We ran r2SCAN+rVV10 on a Cl atom (in Cl2Ti; bonded to Ti, and to Zn of the surface) of the adsorbed product of the step TiCl3* → TiCl2* + Cl* (earlier: TiCl4 dissociates at its bond to Cl) on pristine wurtzite ZnO(10-10) (at a coverage of 0.75/nm²) (remark: the product may have lower forms) and found that its d(Cl–Ti) is 2.48 angstrom, its Cl–Zn(surf) bond length is 2.34 angstrom and its vertical distance above the highest heavy atom of the adsorbate-free surface is 1.8 angstrom. When the gas-phase abstraction process Al(CH<sub>3</sub>CH(CH<sub>3</sub>)O)(CH<sub>3</sub>)<sub>2</sub> + O → Al(CH<sub>3</sub>CH(CH<sub>2</sub>)O)(CH<sub>3</sub>)<sub>2</sub> + OH is calculated with PW6B95-D3(BJ)//ωB97X-D3(BJ), the ΔH<sub>rxn</sub> at 298 K is -0.7 kJ/mol. When interstitial H near the interface of nitrided SiO2 on 4H-SiC(11-20) (4.9 Å into the amorphous SiO2 from interface 2, bonded to 1 O at charge +1, bonded to 1 Si at charge -1) is calculated with hybrid DFT (HSE06) (remark: one site in one model), the net spin magnetic moment in charge state +1 is 0.00 μ_B, the closest-neighbor bond length of the H atom, to O, charge state +1 is 1.001 angstrom and the intrinsic atomic orbital charge, H atom, q = +1 is 0.42 e. We ran ωB97X-D3(BJ) on gaseous VH(NHMe)3 (name: hydridotris(methylamido)vanadium) and found that its zero-point vibrational energy (ZPVE) is 4.581 eV. We ran DFT (r2SCAN) on a pair made of a silicon-on-aluminum substitution and a nitrogen monovacancy in wurtzite aluminum nitride (charge +1, Cs symmetry, atom: the defect's Si, with 3 N as neighbours) and found that its highest local vibrational mode (LVM) frequency with only this atom allowed to move is 468 1/cm, its ν̃_E (intermediate-stiffness axis, all other atoms fixed) is 465 1/cm and its Einstein wavenumber along the softest principal axis (all other atoms fixed) is 401 1/cm. We ran HSE06 on r2SCAN geometries on a Ga atom (bonded to 5 O; to 4 O without the defect; 3.56 Å from the defect) at an O vacancy (charge +2; the missing O was bonded to 1 In and 2 Ga; nearest metals In at 2.3 Å, Ga at 2.5 Å, Ga at 2.9 Å, Ga at 3.1 Å and Ga at 3.3 Å) in a-InGaO (In:Ga = 1:5) (remark: such values missed their lab check; a learned potential made the glass; includes a lasting rearrangement of the glass) and found that its C_Q (e²qQ/h) of ⁷¹Ga is 18.1 MHz. When Al(C2H5)3 adsorbed on Al-terminated γ-TiAl(110) precovered with 8.8 CH3 per nm² (A = 1.37 nm²) is calculated with RPBE//rev-vdW-DF2 (remark: the same calculation in rev-vdW-DF2 missed its lab check on clean surfaces; the surface itself rearranges; the layer has a lower arrangement that the search missed; the search may have missed a lower arrangement of the layer; may include a further rebuilding of the surface; the layer is metastable), the adsorption energy ΔE<sub>ads</sub> (exothermic negative) is 0.92 eV. We ran r2SCAN+rVV10//rev-vdW-DF2 on the reaction Cu(hfac)(vtms)(g) + 8/3 NH3(g) → Cu(s) + vtms(g) + 3/2 C2H2(g) + 2 CO(g) + 4/3 N2(g) + 6 HF(g) (hfac: hexafluoroacetylacetonate, vtms: vinyltrimethylsilane, SiC5H12) (remark: this method missed its lab check, putting depositions too far uphill) and found that its ΔE<sub>el</sub> for the reaction is 5.60 eV, its ΔG<sub>rxn</sub> (200 °C, each gas at 1 bar) is -1.16 eV, its ΔG<sub>rxn</sub> (300 °C, each gas at 1 bar) is -2.43 eV and its ΔG<sub>rxn</sub> (400 °C, each gas at 1 bar) is -3.69 eV. We ran RPBE on r2SCAN geometries on vacancy-mediated lithium diffusion in IrSi (iridium monosilicide) [Pnma] (at a Si lattice site with a paired Si vacancy, cell axes ordered b < a < c) (remark: the same calculation in r2SCAN missed its lab check) and found that its activation energy of diffusion at a fixed vacancy concentration is 0.56 eV. When the band of the skeletal bend at N bonded to two C, Ru and Ti (2 modes per cell) at the reacting site after the step Ti(NMe2)4 → Ti(NMe2)3* + NMe2* on bare Ru(0001) (1.0 nm² cell) is calculated with DFT-PBEsol (remark: not checked against measurements; the product may have lower forms), the surface-normal component of the infrared intensity per cell is 0.3 km/mol. When an O atom (bonded to 1 In, 1 Ga and 1 Zn; 2.98 Å from the defect) at interstitial H (charge -1; as a hydroxyl; nearest metals Zn at 2.5 Å, In at 2.6 Å, In at 2.7 Å, In at 2.7 Å and In at 2.7 Å) in amorphous InGaZnO4 (cooled at 3 K/ps) is calculated with DFT (r2SCAN) (remark: such values missed their lab check; a learned potential made the glass; metals trap two of the electrons, and in HSE06 such forms are almost never as stable as charge +1; includes a lasting rearrangement of the glass), the NQCC C_Q for ¹⁷O is 5.27 MHz and the quadrupolar asymmetry is 0.79. When gaseous IrH(CH3O)Cp is calculated with ωB97X-D3(BJ), the total dipole moment is 4.29 D. When a near-interfacial Si DB (back bonds to 2 O and 1 Si) in the SiO<sub>2</sub>/Si<sub>0.75</sub>Ge<sub>0.25</sub>(110) structure with Si<sub>0.75</sub>Ge<sub>0.25</sub> constrained in-plane to the Si lattice (1.4 Å into the amorphous SiO2 from interface 1, total charge 0, reaction: Si-Cl + H2O → Si-OH + HCl) is calculated with r2SCAN+rVV10 (remark: one path at one site in one model; a higher saddle may be missing; not checked against measurements), the forward activation energy is 1.02 eV and the reverse barrier is 1.05 eV. We ran optB88-vdW on rev-vdW-DF2 geometries on an ordered monolayer of the thiol C8H18S (R-SH → RS* + ½ H2, R = octyl) on pristine (110) face of NiAl (molecular coverage 4.33 nm⁻², 1 per periodic cell) (remark: not checked against measurements; noisy by about 0.05 eV) and found that its bare-substrate work function is 4.91 eV. We ran B3LYP-D4/C-PCM on the SiF<sub>3</sub>-CH<sub>2</sub>Cl cluster (modelling a low-k film, as deposited or after a plasma) undergoing Si-C bond cleavage by HF<sub>2</sub>⁻ in water (explicit solvation by 3 further H2O, 1 mol dm⁻³ etchant, by an associative mechanism) (remark: this method missed its lab check) and found that its Gibbs free energy increase at 25 °C between the two points that define the ωB97M-V barrier is 102.5 kJ/mol. When an O atom (bonded to 2 In and 2 Ga at 1.86 to 2.32 Å) in amorphous In-Ga oxide (In:Ga = 1:2) (defect-free, quenched sample 5) is calculated with HSE06 on r2SCAN geometries (remark: such values missed their lab check; a learned potential made the glass), the NQCC C_Q for ¹⁷O is 2.18 MHz. When a pair made of an yttrium-on-hafnium substitution and the hydrogen interstitial in baddeleyite-type hafnia (net spin moment: 1 μB for charge +1, 0 μB for charge 0) is calculated with HISS (remark: such values missed their lab check), the vertical transition energy for radiative electron capture, initial charge state +1 is 4.28 eV. We ran r2SCAN+rVV10 on Zn and Si co-doped wurtzite GaN (8.33% and 8.33% of cation sites, respectively) ((0001) film with ε<sub>xx</sub> = ε<sub>yy</sub> = 0% in the film plane, one Ga<sub>40</sub>Zn<sub>4</sub>Si<sub>4</sub>N<sub>48</sub> SQS supercell, all dipoles reversed together via the layered hexagonal structure) and found that its mean anion–cation relative displacement is 1.272 angstrom and its path-averaged dynamical charge of the anion is -2.97 e. We ran DD-r2SCAN on a pair made of an aluminum-on-silicon substitution and a carbon-on-silicon substitution in alpha-quartz silica [P3<sub>2</sub>21] (net spin moment: 2 μB for charge +1, 1 μB for charge 0) (remark: such values missed their lab check) and found that its vertical transition energy for radiative electron capture, initial charge state +1 is 6.58 eV, its vertical photoionisation energy for electron release from charge state 0 is 9.94 eV, its vertical photoluminescence energy for hole capture at charge 0 is 0.64 eV and its vertical photoionization energy for hole emission from charge state +1 is 4.00 eV. We ran r2SCAN+rVV10//rev-vdW-DF2 on WOF<sub>4</sub> on Si-terminated tetragonal WSi<sub>2</sub>(112) with 5.6 preadsorbed I atoms per nm² (A = 1.24 nm²) (remark: the same calculation in rev-vdW-DF2 missed its lab check on clean surfaces; the surface itself rearranges; the layer has a lower arrangement that the search missed; may include a further rebuilding of the surface; it binds differently on the clean surface) and found that its change in adsorption energy relative to the clean surface (positive = weaker binding) is 0.08 eV. When an extra Ag atom in amorphous HfO2 (Fermi level at mid-gap) is calculated with PBEsol on r2SCAN geometries (remark: not checked against measurements; a learned potential made the glass), the most stable charge state is 1 e. We ran harmonic transition-state theory on r2SCAN+rVV10//rev-vdW-DF2 on the H-loss step SiH<sub>2</sub>Br<sub>2</sub>* → SiHBr<sub>2</sub>* + H* on the ScSi(010) slab (Sc/Si-terminated, bulk cell edges c < a < b) (remark: the same calculation in rev-vdW-DF2 missed its lab check on barriers; an adsorbate has partly split; it probably has a faster way to split; further bonds break past the saddle) and found that its decadic logarithm of the forward rate coefficient in s⁻¹ at 200 °C is 6.3, its decadic logarithm of the forward rate coefficient in s⁻¹ at 300 °C is 7.5, its decadic logarithm of the forward rate coefficient in s⁻¹ at 400 °C is 8.4 and its log10 of the reverse rate constant in s⁻¹ at 300 °C, per site at unit coverages is 13.1. We ran harmonic transition-state theory on rev-vdW-DF2 on the reaction MoH2Cp2* → MoH2(cyclo[CCHCHCHCH])(Cp)* + H* on Mo(321) precovered with 10.8 O per nm² (1.67 nm² cell) (remark: this method missed its lab check on clean surfaces' barriers; the barrier may be too low, as DFT didn't follow the whole path; the path may rise further; only an estimate, as no saddle converged; may be too fast, as any rise to the separated fragments isn't counted) and found that its log10 of the reactive sticking probability at 300 °C, assuming no blocking by the layer is 0.0. When an added Cl atom (bonded to 1 Ti at 2.48 Å and 2 Zr at 2.57 to 2.74 Å; 2.3 Å into the monoclinic ZrO2(010) from the electrode's outer plane) at interstitial Cl (2.3 Å into the monoclinic ZrO2(010) from the electrode's outer plane) in a stack of monoclinic ZrO2(010) between TiN(001) electrodes with 5.5 more O per nm² is calculated with DFT (r2SCAN) (remark: one small model of the interface), the Bader charge on Cl in the ground state is -0.66 e and the screening charge (electrons gained) on the core-hole atom in bands within roughly 1 eV of E<sub>F</sub> is 0.00.